NiSSe in P3m1, No. 156 by r2SCAN+rVV10 → lightness (L*) 83, CIE 1976 a* coordinate -2, b* 0.00, CIELAB chroma C* 2
Al6Au2Pt in Immm, No. 71 by DFT-r2SCAN → lightness (L*) 89, CIE 1976 a* coordinate -5, b* 65, CIELAB chroma C* 65
K4NaO12U3 in Im-3m, No. 229 by DFT-r2SCAN → lightness (L*) 44, CIE 1976 a* coordinate 0.00, b* -4, CIELAB chroma C* 4
Cr2Ni9Sn in P4/mmm by DFT-r2SCAN → lightness (L*) 85, CIE 1976 a* coordinate -2, b* 5, CIELAB chroma C* 5
Au3InMg2 in P4/mmm, No. 123 by DFT-r2SCAN → lightness (L*) 94, CIE 1976 a* coordinate 0.00, b* 1, CIELAB chroma C* 1
Mg2Cu3Ge in R-3m by DFT-r2SCAN → lightness (L*) 87, CIE 1976 a* coordinate 2, b* 5, CIELAB chroma C* 6
NiSr4 in Cmce, No. 64 by r2SCAN+rVV10 → lightness (L*) 83, CIE 1976 a* coordinate 0.00, b* 0.00, CIELAB chroma C* 0.00
BaSrCuGa in R3m by r2SCAN+rVV10 → lightness (L*) 84, CIE 1976 a* coordinate -3, b* 8, CIELAB chroma C* 8
Al4Au3Ca2Sn in P-4m2, No. 115 by DFT-r2SCAN → lightness (L*) 79, CIE 1976 a* coordinate 1, b* 3, CIELAB chroma C* 3
AuHfN in R-3m, No. 166 by DFT-r2SCAN → lightness (L*) 79, CIE 1976 a* coordinate -8, b* 15, CIELAB chroma C* 17
AgLa2Pd3Sn4 in P-4m2, No. 115 by DFT-r2SCAN → lightness (L*) 76, CIE 1976 a* coordinate 0.00, b* 14, CIELAB chroma C* 14
TaNiGe in P4/nmm by DFT-r2SCAN → lightness (L*) 76, CIE 1976 a* coordinate 1, b* -1, CIELAB chroma C* 1
CCaPRu2 in Cmcm, No. 63 by DFT-r2SCAN → lightness (L*) 72, CIE 1976 a* coordinate -1, b* -1, CIELAB chroma C* 1
CZr2 in Pnma, No. 62 by DFT-r2SCAN → lightness (L*) 68, CIE 1976 a* coordinate 1, b* 0.00, CIELAB chroma C* 1
AsPtSm in P63/mmc, No. 194 by DFT-r2SCAN → lightness (L*) 72, CIE 1976 a* coordinate 0.00, b* 5, CIELAB chroma C* 5
Rh3Y4Zn in Pmmm, No. 47 by DFT-r2SCAN → lightness (L*) 75, CIE 1976 a* coordinate 8, b* 12, CIELAB chroma C* 14